Calculated properties

crystal & symmetry & case & functional & remark & result \\
\hline
single Ag atom adsorbed on Mo(110) at a biaxial strain of −3% & - & - & RPBE & not checked against measurements & ΔE_hop, easy direction 0.131 eV \\
am-SiO₂ with a surface OH concentration of 4.1 per nm² & - & N atom (in C6H16N2Zr; bonded to 2 C and Zr; one of 2 alike) of the adsorbed product of the step O-H* + O-Zr(NEtMe)3* → (O)2Zr(NEtMe)2* + HNEtMe (earlier: Zr(NEtMe)4 binds at O-H and loses NEtMe as HNEtMe), 0.69 nm⁻² coverage & HSE06 ΔSCF on r2SCAN+rVV10 geometries & not checked against measurements; one small patch, and a learned potential made the glass; the surface is metastable, as it has a lower form; the product may have lower forms & N 1s binding energy shift relative to N bonded to 2 C and Zr in gas-phase TEMAZ 0.65 eV \\
a-GaZnO (Ga:Zn = 1:5) & - & O atom (bonded to 1 Ga and 3 Zn at 1.84 to 2.14 Å) (the higher in coupling of 2 such), melt-quench model no. 3, without defects & r2SCAN with semicore states & such values missed their lab check; a learned potential made the glass & C_Q(¹⁷O) 3.19 MHz \\
the aqueous cleavage of the Si-N bond of Si(NHSiH3)2(NH2)-NHSiH3 (a cluster model of silicon nitride) by HF & - & 3 further explicit waters, etchant at 1 mol/L, associative path & PBE0-D3(BJ)/SMD//B3LYP-D4 & this method missed its lab check & ΔG_IM4 relative to the sum of the isolated reactants (adduct, T = 25 °C) -6.4 kJ/mol; ΔG(TS4) vs. separated reactants (Si–N cleavage, 25 °C) 5.7 kJ/mol \\
rutile germanium oxide & - & Mn-on-Ge substitution & HSE06 & this method missed its lab check on levels & emission FWHM at 300 K for hole capture in charge state -1 0.73 eV \\
amorphous-phase Mo₃₆Si₅₄N₁₀ & - & melt-quench model & r2SCAN on PBEsol geometries & a learned potential made the glass & approximate Mo contribution to the projected density of states at the Fermi level 87 %; approximate Si contribution to the projected density of states at the Fermi level 10 %; approximate N contribution to the projected density of states at the Fermi level 2 % \\
initially bare diamond(100), with symmetric dimers (2×1), after adsorbing 7.9 HCl per nm² & - & reaction HCl(g) → HCl(surface, split or whole), simulation cell with a 1.01 nm² cross-section parallel to the surface & RPBE//r2SCAN+rVV10 & r2SCAN+rVV10 missed its lab check on metals; r2SCAN+rVV10's magnetism here may be an artefact & coverage-averaged reaction energy, 0 → this coverage -2.42 eV; mean ΔE_rxn from 4.0 nm⁻² up to this coverage -2.11 eV \\
CH adlayer on the Al-terminated Ni₂Al₃(101̄1) surface & - & 1.21 nm² of surface per periodic cell & r2SCAN+rVV10//rev-vdW-DF2 & not checked against measurements; the surface itself rearranges & E_f per adsorbate at 9.9 nm⁻² (average, referenced to CH₄(g) and H₂(g)) 1.27 eV; E_f per adsorbate at 10.8 nm⁻² (average, referenced to CH₄(g) and H₂(g)) 1.42 eV \\
4H-SiC & P63mc & B on C's site next to Ga on Si's site, 4H polytype, charge -1, spin 1/2, on the hexagonal site of Si and the quasi-cubic site of C, about Cs symmetry, nucleus: C with 3 Si at 1.85 to 1.86 Å and 1 Ga at 1.98 Å, 3.28 Å from the atom with the most spin, mean of 2 alike & DD-PBE0 on HSE06 geometries & - & isotropic ¹³C hyperfine coupling constant 9.01 MHz; ¹³C anisotropic hyperfine parameter b (A∥ = a + 2b) 5.93 MHz; net spin within the atom's Voronoi cell 0.054 electrons \\
IrAl (CsCl prototype), Σ5 (310)[001] symmetric tilt GB, Zn on Ir site & - & solute swapped for an Ir atom 1.3 Å from the plane of the boundary, one per 0.85 nm² of boundary area & r2SCAN & not checked against measurements & bulk-to-segregation-site energy difference for the solute, substitutional in bulk IrAl as reference (negative = exothermic segregation) -1.08 eV \\
gas-phase ion-pair formation e⁻ + SeCl(OtBu) → Se(OtBu)⁺ + Cl⁻ + e⁻ & - & - & ωB97M-V//ωB97X-D3(BJ) & not checked against measurements & thermochemical reaction threshold ΔE(0 K) 7.26 eV \\
Y₂Si₂O₇ in the amorphous state & - & one H2O molecule, at one cell's bottleneck, in a ring of 3 Y, 3 Si and 6 O atoms, centred 1.95 Å from the nearest atom of the undisturbed glass, closest contact H to O 1.47 Å & PBE0-D3(BJ) on r2SCAN+rVV10 geometries & not checked against measurements; a learned potential made the glass; for the intact gas, which may also react with the glass; a lower path may be missing & ETS − E_gas for permeation (TS: highest point of the easiest path through the glass, gas: free-gas reference state) 0.89 eV; Ea for diffusion (highest transition state on the easiest route through the glass vs. the most stable site) 2.30 eV \\
the reaction Ir(EtCp)(chd)* → Ir(chd)* + (EtCp)* on Ir(111) precovered with 5.6 NH per nm² & - & 1.61 nm² cell, chd: 1,3-cyclohexadiene & harmonic transition-state theory on rev-vdW-DF2 & this method missed its lab check on clean surfaces' barriers; counts from the reactant's rearranged layer; the top may be too high, as its layer is in a higher form than the reactant's; the search may have missed a lower arrangement of the layer; the path may rise further; only an estimate, as no saddle converged; may be too fast, as any rise to the separated fragments isn't counted & log10 of the reactive sticking coefficient at 300 °C, neglecting site blocking by the layer -11.4 \\
SiCl₃CH₃* → CH₃* + SiCl₃* on Co/Si-terminated CoSi₂(110) & - & - & optB88-vdW//rev-vdW-DF2 & the same calculation in rev-vdW-DF2 missed its lab check; a lower path, on which other bonds change too, may exist & transition-state energy relative to the adsorbed reactant 1.72 eV; transition-state energy relative to the gas-phase reactant 1.13 eV \\
monoclinic hafnium dioxide & - & pair made of an In-on-Hf substitution and a Li interstitial, charge 0, atom: O with 2 Hf at 2.04 to 2.12 Å, 1 Li at 2.09 Å and 1 In at 2.17 Å, 2.1 Å from the defect & r2SCAN & - & ground-state Bader charge of O -1.32 e; defect-induced change in the Bader charge on oxygen -0.03 e \\
Ge4Se3S & P-1 & interstitial Au, an ordered alloy & r2SCAN+rVV10 with HSE06 band edges & a lower state may be missing; a further charge may be stable & highest stable charge state 1 e; lowest thermodynamically stable charge state 0.00 e \\
aqueous conversion of [Au(C3H2O4)(OH)(H2O)] (square planar, singlet, ligand bound by 2 carboxyl O) to [Au(C3H3O4)(OH)2(H2O)] (square planar, singlet, ligand bound by 1 carboxyl O, protonated at carboxyl O) & - & balanced by liquid water; ligand, in any protonation state: malonate & PBE0-D3(BJ)/SMD//B3LYP-D4 with no outer waters & not checked against measurements & standard free energy change ΔG° at 25 °C 2.5 kJ/mol \\
free-standing ZrO₂ slab (parent phase: polar orthorhombic Pca21, orientation: (101), cation layers: 8) & - & polar axis along c, under -1.5% biaxial strain, 1 OH⁻ adsorbed on the positive surface and 1 H⁺ on the negative surface per 36 Å² cell & HSE06 on r2SCAN+rVV10 geometries & not checked against measurements; the bare film is only metastable & ΔE per surface charge pair added by H₂O uptake, vs. the bare slab (negative if favorable) -3.141 eV \\
Pt(111)/wz-Al₀.₆₇Sc₀.₃₃N(0001)/Pt(111) heterostructure under short-circuit conditions & - & 8 cation planes thick, ordered alloy with zigzag chains of the rarer cation, fcc Pt strained to fit the film, abrupt single-domain model, with W in place of the metal of the electrode's first plane at its top interface, polarized away from the top interface, planes counted from the interface that the polarization points away from & r2SCAN+rVV10 & not checked against measurements & layer-resolved out-of-plane cation–anion polar shift (cation layer 1) 0.60 Å; layer-resolved out-of-plane cation–anion polar shift (cation layer 2) 0.54 Å; layer-resolved out-of-plane cation–anion polar shift (cation layer 3) 0.55 Å; layer-resolved out-of-plane cation–anion polar shift (cation layer 4) 0.55 Å; layer-resolved out-of-plane cation–anion polar shift (cation layer 5) 0.55 Å; layer-resolved out-of-plane cation–anion polar shift (cation layer 6) 0.54 Å \\
a-GaZnO (Ga:Zn = 2:1) & - & O atom (bonded to 2 Ga and 1 Zn; 2.62 Å from the defect) at interstitial H (charge -1; as a hydroxyl; nearest metals Ga at 2.4 Å, Zn at 2.7 Å, Ga at 2.8 Å, Ga at 3.0 Å and Ga at 3.0 Å) & r2SCAN & such values missed their lab check; a learned potential made the glass; metals trap two of the electrons & C_Q(¹⁷O) 5.44 MHz; electric-field-gradient (EFG) asymmetry η 0.11 \\
unpassivated (010) face of β-Ga₂O₃ & - & ordered monolayer of the alcohol C4H10O (R-OH → RO* + H*, R = butyl, H* on a surface anion) & rev-vdW-DF2 & not checked against measurements; the uncoated surface has a lower, rebuilt form; a small difference, which magnifies errors; at one density or more, includes a rearrangement of the surface & differential reaction energy per molecule from 1.46 to 2.91 molecules/nm² (negative = favorable) -1.7 eV; differential reaction energy per molecule from 2.91 to 4.37 molecules/nm² (negative = favorable) -1.7 eV \\
aqueous [Pt(C₂H₈N₂)(OH)(H₂O)]⁺ ion & - & square planar, singlet, ligand bound by 2 amine N; ligand, in any protonation state: ethylenediamine & B3LYP-D4/C-PCM with 12 explicit outer waters & - & average Pt–N(amine) bond length 2.046 Å; mean platinum–oxygen distance for coordinated OH⁻ 2.054 Å; d_avg(Pt–OH₂) 2.093 Å; total number of HBs donated to the outer solvating waters 7; total number of HBs accepted from the outer solvating waters 3 \\
third transition state in the aqueous cleavage of the Ge-Si bond of Ge(OH)2-Si on an edge of a ten-atom cage cut from silicon and capped with H, as on a (100) face, with Si elsewhere (a cluster model of SiGe) by HF2⁻ & - & 3 further explicit waters, etchant at 1 mol/L, associative path; at this point: 3 H transfers & ωB97M-V/SMD//B3LYP-D4 & - & IAO partial charge of the central Ge 1.37 e; intrinsic atomic orbital (IAO) charge of the departing silicon -0.16 e \\
gaseous Si(NMe2)(OMe)2 & - & name: (dimethylamido)dimethoxosilicon & G0W0@ωB97X-D3(BJ)//ωB97X-D3(BJ) & not checked against measurements & binding energy of occupied level 1, counted from the highest, with levels of like energy grouped 7.5 eV; binding energy of occupied level 2, counted from the highest, with levels of like energy grouped 8.9 eV; binding energy of occupied level 3, counted from the highest, with levels of like energy grouped 9.5 eV; binding energy of occupied level 4, counted from the highest, with levels of like energy grouped 10.8 eV; binding energy of occupied level 5, counted from the highest, with levels of like energy grouped 11.1 eV; binding energy of occupied level 6, counted from the highest, with levels of like energy grouped 11.6 eV \\
aqueous-phase Ge–Ge cleavage reaction of Ge(GeH₃)(OH)₂-GeH₃ (a cluster model for Ge) with HF & - & 4 additional explicit water molecules, 1 M etchant, associative mechanism & LC-ωPBE-D3(BJ)/SMD//B3LYP-D4 & this method missed its lab check; ωB97M-V's barriers for Ge and SiGe are far above those from measured etch rates & Gibbs free energy of activation ΔG‡ at 25 °C for the greatest climb from the reactants or any previously reached minimum 150.2 kJ/mol; decadic logarithm of the Eyring–Polanyi rate per bond in s⁻¹ at 25 °C with etchant at 1 mol dm⁻³ -13.5 \\
a-GaZnO (Ga:Zn = 5:1) & - & Zn atom (bonded to 4 O; 3.67 Å from the defect) at interstitial H (charge -1; as a hydroxyl; nearest metals Ga at 2.4 Å, Ga at 2.6 Å, Zn at 2.7 Å, Ga at 3.0 Å and Ga at 3.2 Å) & r2SCAN & not checked against measurements; a learned potential made the glass; metals trap two of the electrons; includes a lasting rearrangement of the glass; without the cell's charged background, about 0.2 eV higher per unit of positive charge; with the core hole its sign may differ & initial-state zinc 1s core-electron binding energy minus its mean value in the film without defects -0.24 eV; ΔEB(Zn 1s, initial state) with respect to the same site in the defect-free cell 0.10 eV \\
α-bismuth(III) telluride & - & Ni interstitial & r2SCAN+rVV10 with HSE06 band edges & a lower state may be missing; a charge may not be stable; this method missed its lab check on levels & ZPL energy for hole capture by the 0 charge state 0.44 eV; relaxation energy for hole capture in charge state 0 0.26 eV; mean phonon energy ħω for hole capture at q = 0 9 meV; Huang–Rhys factor S (lower bound, hole capture, q = 0) 28.8; classical activation barrier to radiationless hole capture at a centre of charge 0 0.03 eV \\
Ru(0001), with a quarter layer of O in hcp hollows (2×2) & - & O atom (in C12H9Co2O6; bonded to C, and to Ru of the surface; O-C 1.24 Å, O-surface Ru 2.19 Å; one of 2 alike) of reacted dicobalt hexacarbonyl tert-butylacetylene (split into C12H9Co2O6 (on O and Ru) and H (on Ru)), coverage 0.57 per nm² & r2SCAN+rVV10 & other products may be lower & z − z(top heavy atom of the adsorbate-free surface) 0.9 Å \\
clean wz-ZnO(101̄0) surface & - & C atom (in CH3O; bonded to 3 H and O) of the adsorbed product of the step MeOH → OMe* + H* (MeOH dissociates at a bond to H), 0.75 nm⁻² coverage & PBEsol ΔSCF on r2SCAN+rVV10 geometries & not checked against measurements; the product may have lower forms & C 1s XPS chemical shift from C bound to 3 H and one O in gaseous methanol -1.69 eV \\
Ru(dmbd)(CO)3 adsorbed on Al-terminated RuAl(100) precovered with 14.9 Al per nm² & - & 1.61 nm² cell, dmbd: 2,3-dimethylbutadiene & optB88-vdW//rev-vdW-DF2 & the same calculation in rev-vdW-DF2 missed its lab check on clean surfaces; the surface itself rearranges; an adsorbed state may be short-lived; the layer is metastable & binding energy to the surface (negative if bound) -2.42 eV; change in adsorption energy relative to the clean surface (positive = weaker binding) -0.98 eV \\
a-InZnO (In:Zn = 2:1) & - & In atom (bonded to 6 O; 3.79 Å from the defect) at an O vacancy (charge 0; the missing O was bonded to 3 In; nearest metals In at 1.7 Å, In at 2.1 Å, In at 3.4 Å, In at 3.6 Å and In at 3.8 Å) & r2SCAN & not checked against measurements; a learned potential made the glass; it may ionize in a larger cell; with the core hole its sign may differ & initial-state indium 1s core-electron binding energy minus its mean value in the film without defects 0.07 eV; ΔEB(In 1s, initial state) with respect to the same site in the defect-free cell -0.08 eV \\
amorphous 5:1:6 indium-gallium-zinc oxide & - & O atom (bonded to 1 In and 3 Zn; 3.09 Å from the defect) at two interstitial H from a split H2 (charge 0; as one H on metal and a hydroxyl; the metals nearest to either H are Zn at 1.7 Å, Zn at 1.8 Å, In at 2.7 Å, Zn at 2.7 Å and Zn at 2.7 Å) & HSE06 on r2SCAN geometries & such values missed their lab check; a learned potential made the glass; the sign means little, as η is near 1 & C_Q(¹⁷O) 2.96 MHz \\